Q: What does GGA-PBEsol give for Sn2Zr3CGe4 (space group Imm2)?
A: The enthalpy of formation is 0.31 eV per atom.

Q: What does GGA-PBE give for barium strontium titanium oxide (BaSrTi2O6) (space group Fm-3m)?
A: The enthalpy of formation is -3.12 eV per atom.

Q: What does LDA give for lanthanum gallium scandium oxide (La2GaScO6) (space group R-3)?
A: The enthalpy of formation is -3.48 eV per atom.

Task: estimate the SCAN result for strontium zirconium lead oxide (Sr2ZrPbO6) (space group P4/mmm) (remark: doubtful: it includes the strain energy of another functional's geometry).
Answer: enthalpy of formation -2.73 eV per atom

Task: estimate the r²SCAN result for vanadium manganese carbide (VMn7C2) (space group P4/mmm) (remark: doubtful: it includes the strain energy of another functional's geometry).
Answer: enthalpy of formation 0.20 eV per atom

Task: estimate the LDA result for Sn3TeSe5 (space group P31m) (remark: doubtful: it includes the strain energy of another functional's geometry).
Answer: enthalpy of formation -0.28 eV per atom

Task: estimate the MACE-MPA-0 (machine-learned potential) result for niobium vanadium carbide (NbVC2) (space group R-3m).
Answer: enthalpy of formation -0.45 eV per atom

Task: estimate the SCAN result for zirconium ruthenium cobalt germanide (ZrRuCo5Ge6) (space group Cmm2) (remark: doubtful: it includes the strain energy of another functional's geometry).
Answer: enthalpy of formation -0.31 eV per atom

Task: estimate the GGA-PBEsol result for KBaHfNbO6 (space group F-43m).
Answer: enthalpy of formation -3.09 eV per atom

Task: estimate the optB86b-vdW result for SiGe (space group I-4m2) (remark: doubtful: it includes the strain energy of another functional's geometry).
Answer: enthalpy of formation 0.28 eV per atom

Q: What does LDA give for KSrZrNbO6 (space group P4/nmm) (remark: doubtful: it includes the strain energy of another functional's geometry)?
A: The enthalpy of formation is -3.44 eV per atom.

Q: What does PBE+U give for potassium silver iron oxide (KAgFeO2) (space group Cccm)?
A: The enthalpy of formation is -1.11 eV per atom.